Simulation summary

PBEsol ΔSCF on r2SCAN+rVV10 geometries gives an N atom (bonded to 2 H and C, and to Si of the surface) of intact adsorbed BuNH2 on amorphous SiO2 with 4.1 F per nm² (coverage 0.69 per nm²) (remark: not checked against measurements; one small patch, and a learned potential made the glass; the surface is metastable, as it has a lower form) a core-level N 1s binding-energy shift (relative to N bonded to 2 H and C in gaseous BuNH2) of 2.43 eV.

RPBE ΔSCF on r2SCAN+rVV10 geometries predicts that an N atom (in C9H24HfN3; bonded to 2 C and Hf, and to Mo of the surface) of reacted Hf(NEtMe)4 (split into C9H24HfN3 (on Mo and O) and C3H8N (on Mo)) on half-monolayer (2×1) phase of O in triply coordinated sites on Mo(110) (coverage 0.55 per nm²) (remark: not checked against measurements; other products may be lower) has a core-level N 1s binding-energy shift (relative to N bonded to 2 C and Hf in gaseous Hf(NEtMe)4, after adding the adsorbate-free surface's work function) of 0.34 eV.

RPBE ΔSCF on r2SCAN+rVV10 geometries predicts that an N atom (bonded to 2 C and Hf, and to Ta of the surface; N-C 1.47 Å, N-Hf 2.29 Å, N-surface Ta 2.30 Å; one of 2 alike) of intact adsorbed Hf(NMe2)4 on bare cubic TaN(100), distorted (coverage 0.65 per nm²) (remark: not checked against measurements; the thin slab distorts; the surface is metastable, as it has a lower form; the slab is probably too thin, so it may be 0.4 eV off; the hole is probably overscreened in this small cell) has a core-level N 1s binding-energy shift (relative to N bonded to 2 C and Hf in gaseous Hf(NMe2)4, after adding the adsorbate-free surface's work function) of -0.52 eV.

r2SCAN ΔSCF on r2SCAN+rVV10 geometries predicts that an N atom (in C6H17HfN3; bonded to 2 C and Hf) of the adsorbed product of the step O-Hf(NMe2)3* + O → O-Hf(NMe2)2(NMeCH2)* + OH (earlier: Hf(NMe2)4 binds at O-H and loses NMe2 as HNMe2) on hydroxylated (-111) surface of monoclinic HfO2 with 2.3 terminal and 2.3 bridging OH groups per nm² (coverage 0.76 per nm²) (remark: not checked against measurements; the product may have lower forms) has a core-level N 1s binding-energy shift (relative to N bonded to 2 C and Hf in gaseous Hf(NMe2)4) of -0.27 eV, an initial-state part of the N 1s shift (relative to N bonded to 2 C and Hf in gaseous Hf(NMe2)4) of 0.62 eV and a final-state (screening) part of the N 1s shift (relative to N bonded to 2 C and Hf in gaseous Hf(NMe2)4) of -0.89 eV.

RPBE ΔSCF on r2SCAN+rVV10 geometries gives an N atom (bonded to 2 C and Mo, and to Cu of the surface; one of 2 alike) of intact adsorbed Mo(NtBu)2(NMe2)2 on clean Cu(111) (coverage 0.67 per nm²) (remark: not checked against measurements) a core-level N 1s binding-energy shift (relative to N bonded to 2 C and Mo in gaseous Mo(NtBu)2(NMe2)2, after adding the adsorbate-free surface's work function) of 0.24 eV.

RPBE ΔSCF on r2SCAN+rVV10 geometries predicts that an N atom (in C6H18N3Ti; bonded to 2 C and Ti, and to Pd of the surface; one of 2 alike) of the adsorbed product of the step Ti(NMe2)4 → Ti(NMe2)3* + NMe2* on bare Pd(111) (coverage 0.95 per nm²) (remark: not checked against measurements; the product may have lower forms) has a core-level N 1s binding-energy shift (relative to N bonded to 2 C and Ti in gaseous Ti(NMe2)4, after adding the adsorbate-free surface's work function) of 0.40 eV.

r2SCAN ΔSCF on r2SCAN+rVV10 geometries gives an N atom (bonded to 3 H, and to Ga of the surface; donating an H bond to N) of intact adsorbed NH3 on clean GaN(10-10) (coverage 1.01 per nm²) (remark: not checked against measurements) a core-level N 1s binding-energy shift (relative to N bonded to 3 H in gaseous NH3) of 0.18 eV, an initial-state part of the N 1s shift (relative to N bonded to 3 H in gaseous NH3) of 2.67 eV and a final-state (screening) part of the N 1s shift (relative to N bonded to 3 H in gaseous NH3) of -2.49 eV.

r2SCAN ΔSCF predicts that a Si-on-Al substitution next to a Be-on-Al substitution (Si_Al–Be_Al) in aluminum nitride (charge 0, atom: N with 1 Si at 1.74 Å, 2 Al at 1.91 to 1.92 Å and 1 Be at 2.01 Å, 1.7 Å from the defect) (remark: such values missed their lab check) has a core-level N 1s binding-energy shift (relative to the perfect crystal) of 0.18 eV, an initial-state part of the N 1s shift (relative to the perfect crystal) of 0.25 eV and a final-state (screening) part of the N 1s shift (relative to the perfect crystal) of -0.07 eV.

r2SCAN ΔSCF on r2SCAN+rVV10 geometries predicts that an N atom (bonded to 2 C, and to Ti of the surface) of intact adsorbed pyridine on fluorine-terminated anatase TiO2(101) (5.2 terminal F/nm², 5.2 bridging F/nm²) (coverage 0.86 per nm²) (remark: not checked against measurements) has a core-level N 1s binding-energy shift (relative to N bonded to 2 C in gaseous pyridine) of 1.46 eV, an initial-state part of the N 1s shift (relative to N bonded to 2 C in gaseous pyridine) of 3.19 eV and a final-state (screening) part of the N 1s shift (relative to N bonded to 2 C in gaseous pyridine) of -1.73 eV.

r2SCAN ΔSCF on HSE06 geometries predicts that an N atom (bonded to 3 Si at 1.66 to 1.73 Å; 2.3 Å from the defect's centre; 3.9 Å into the amorphous Si3N4 from the interface at the N face (000-1) of GaN) at an N vacancy (charge -1; 4.0 Å into the amorphous Si3N4 from the interface at the N face (000-1) of GaN) in a stack of slab of GaN with Si3N4-covered polar faces (remark: atoms' shifts narrowly missed their lab check; one small model of the interface; a bond of the stack has broken) has a core-level N 1s binding-energy shift (relative to the same atom without the defect) of -0.54 eV.

PBEsol ΔSCF on r2SCAN+rVV10 geometries gives an N atom (in C6H18N3Ta; bonded to 2 C and Ta; N-C 1.44 Å, N-Ta 2.08 Å; one of 2 alike) of the adsorbed product of the step O-H* + O-Ta(NMe2)4* → (O)2Ta(NMe2)3* + HNMe2 (earlier: Ta(NMe2)5 binds at O-H and loses NMe2 as HNMe2) on hydroxylated hexagonal La2O3(0001), with 10.0 OH per nm² (coverage 0.83 per nm²) (remark: not checked against measurements; one of several forms of this termination; the surface is metastable, as it has a lower form; the product may have lower forms; a little less sure, as it converged slowly) a core-level N 1s binding-energy shift (relative to N bonded to 2 C and Ta in gaseous Ta(NMe2)5, a mean over 5 such atoms) of -2.11 eV.

PBEsol ΔSCF on r2SCAN geometries gives Cl on S's site next to N on S's site in 2H-MoS2 (space group P63/mmc) (2H polytype, at the measured lattice, charge 0, atom: N with 3 Mo at 1.99 to 2.00 Å, part of the defect) (remark: such values missed their lab check) a core-level N 1s binding-energy shift (relative to N on S's site at charge -1) of 0.60 eV.

PBEsol ΔSCF on r2SCAN+rVV10 geometries predicts that an N atom (in C7H11HfN; bonded to 2 C and Hf, and to Zr of the surface) of the adsorbed product of the step O-H* + O-Hf(C5H5)(NMe2)2* → (O)2Hf(C5H5)(NMe2)* + HNMe2 (earlier: HfCp(NMe2)3 binds at O-H and loses NMe2 as HNMe2) on (-111)-oriented monoclinic ZrO2 after surface hydroxylation (4.5 × 10¹⁴ OH/cm² in bridging sites) (coverage 0.75 per nm²) (remark: not checked against measurements; the product may have lower forms) has a core-level N 1s binding-energy shift (relative to N bonded to 2 C and Hf in gaseous HfCp(NMe2)3, a mean over 3 such atoms) of -0.04 eV.

r2SCAN ΔSCF on r2SCAN+rVV10 geometries gives an N atom (bonded to 2 C and Ta, and to Ti of the surface; one of 2 alike) of intact adsorbed Ta(NtBu)(NEt2)3 on bare C54-phase TiSi2(001) (coverage 0.64 per nm²) (remark: not checked against measurements; the thin slab distorts; the surface is metastable, as it has a lower form; partly dissociated, with a bond stretched by over 18%; at best metastable, as a reacted form is lower; a bond of the surface opens) a core-level N 1s binding-energy shift (relative to N bonded to 2 C and Ta in gaseous Ta(NtBu)(NEt2)3, after adding the adsorbate-free surface's work function) of -0.91 eV, an initial-state part of the N 1s shift (relative to N bonded to 2 C and Ta in gaseous Ta(NtBu)(NEt2)3, after adding the adsorbate-free surface's work function) of 1.11 eV and a final-state (screening) part of the N 1s shift (relative to N bonded to 2 C and Ta in gaseous Ta(NtBu)(NEt2)3, after adding the adsorbate-free surface's work function) of -2.02 eV.

r2SCAN ΔSCF on r2SCAN+rVV10 geometries gives an N atom (bonded to 2 C and Si, and to W of the surface) of intact adsorbed trimethyl(pyrrolidino)silane on bare W(110) (coverage 0.88 per nm²) (remark: not checked against measurements) a core-level N 1s binding-energy shift (relative to N bonded to 2 C and Si in gaseous SiMe3(NC4H8), after adding the adsorbate-free surface's work function) of 0.92 eV, an initial-state part of the N 1s shift (relative to N bonded to 2 C and Si in gaseous SiMe3(NC4H8), after adding the adsorbate-free surface's work function) of 3.27 eV and a final-state (screening) part of the N 1s shift (relative to N bonded to 2 C and Si in gaseous SiMe3(NC4H8), after adding the adsorbate-free surface's work function) of -2.35 eV.

PBEsol ΔSCF on r2SCAN geometries predicts that a Se monovacancy next to a N-on-Se substitution (V_Se–N_Se) in zinc selenide (charge -1, atom: N with 4 Zn at 1.91 to 1.98 Å, part of the defect) (remark: such values missed their lab check) has a core-level N 1s binding-energy shift (relative to N on Se's site at charge -1) of 0.12 eV.

HSE06 ΔSCF on r2SCAN+rVV10 geometries predicts that an N atom (in a molecule with no bond to the surface; bonded to 2 C and Hf; one of 3 alike) of intact adsorbed HfCp(NMe2)3 on clean MgO(100) (coverage 0.71 per nm²) (remark: not checked against measurements) has a core-level N 1s binding-energy shift (relative to N bonded to 2 C and Hf in gaseous HfCp(NMe2)3, a mean over 3 such atoms) of 0.11 eV.

r2SCAN ΔSCF on r2SCAN+rVV10 geometries predicts that an N atom (in C4H13N2Si; bonded to 2 C and Si, and to Ti of the surface) of the adsorbed product of the step SiH(NMe2)3 → SiH(NMe2)2* + NMe2* on bare TiN(100) (coverage 0.86 per nm²) (remark: not checked against measurements; the program warned about the relaxation's electronic state; the product may have lower forms; the hole is probably overscreened in this small cell) has a core-level N 1s binding-energy shift (relative to N bonded to 2 C and Si in gaseous SiH(NMe2)3, after adding the adsorbate-free surface's work function) of -1.70 eV and a final-state (screening) part of the N 1s shift (relative to N bonded to 2 C and Si in gaseous SiH(NMe2)3, after adding the adsorbate-free surface's work function) of -2.17 eV.

PBEsol ΔSCF on r2SCAN+rVV10 geometries gives an N atom (in C12H30HfN3; bonded to 2 C and Hf; one of 3 alike) of the adsorbed product of the step Si-H* + Hf(NEt2)4 → Si-Hf(NEt2)3* + HNEt2 on H-terminated Si(100)-(2×1) (one H per dimer atom) (coverage 0.85 per nm²) (remark: not checked against measurements; the product may have lower forms) a core-level N 1s binding-energy shift (relative to N bonded to 2 C and Hf in gaseous Hf(NEt2)4) of 0.06 eV.

r2SCAN ΔSCF predicts that N on the B site next to an Al-on-B substitution (N_B–Al_B) in hexagonal boron nitride (at the measured lattice, charge 0, atom: N with 3 N at 1.42 to 1.50 Å, part of the defect) (remark: such values missed their lab check) has a core-level N 1s binding-energy shift (relative to the perfect crystal) of 3.30 eV, an initial-state part of the N 1s shift (relative to the perfect crystal) of 3.57 eV and a final-state (screening) part of the N 1s shift (relative to the perfect crystal) of -0.27 eV.

PBEsol ΔSCF on HSE06 geometries gives an N atom (bonded to 1 Si at 1.74 Å, 1 Al at 2.00 Å and 2 Ga at 2.02 to 2.05 Å; bonded to the added Si; 1.3 Å into the Al0.25Ga0.75N from the interface at the metal face (0001) of Al0.25Ga0.75N) at a Ga dangling bond (backed by three N) with Si in place of the Ga (charge +2; 1.6 Å into the Al0.25Ga0.75N from the interface at the metal face (0001) of Al0.25Ga0.75N) in a stack of slab of Al0.25Ga0.75N with SiO2-covered polar faces (remark: atoms' shifts narrowly missed their lab check; one small model of the interface) a core-level N 1s binding-energy shift (relative to the same atom without the defect) of 1.51 eV, an initial-state part of the N 1s shift (relative to the same atom without the defect) of 1.46 eV and a final-state (screening) part of the N 1s shift (relative to the same atom without the defect) of 0.05 eV.

RPBE ΔSCF on r2SCAN+rVV10 geometries gives an N atom (bonded to 3 C, and to Co of the surface) of intact adsorbed NMe3 on clean Co(0001) (coverage 1.19 per nm²) (remark: not checked against measurements) a core-level N 1s binding-energy shift (relative to N bonded to 3 C in gaseous NMe3, after adding the adsorbate-free surface's work function) of 0.07 eV.

HSE06 ΔSCF predicts that an N atom (bonded to 3 Si at 1.71 to 1.76 Å; 6.6 Å from the defect's centre; 2.9 Å into the amorphous Si3N4 from the interface) at interstitial O (charge -2; 0.8 Å into the amorphous SiO2 from the interface) in a stack of SiO2/Si3N4 stack (remark: atoms' shifts narrowly missed their lab check; one small model of the interface; atoms move off their sites; not converged with the cell's size) has a core-level N 1s binding-energy shift (relative to the mean line inside the amorphous Si3N4 without the defect) of -0.84 eV.

PBEsol ΔSCF on r2SCAN+rVV10 geometries predicts that an N atom (in C9H24N3Zr; bonded to 2 C and Zr; one of 3 alike) of the adsorbed product of the step N-H* + Zr(NEtMe)4 → N-Zr(NEtMe)3* + HNEtMe on (0001) surface of β-Si3N4 with NH2 and NH coverages of 6.0 and 6.0 nm⁻² (coverage 0.67 per nm²) (remark: not checked against measurements; the product may have lower forms) has a core-level N 1s binding-energy shift (relative to N bonded to 2 C and Zr in gaseous Zr(NEtMe)4) of -1.45 eV.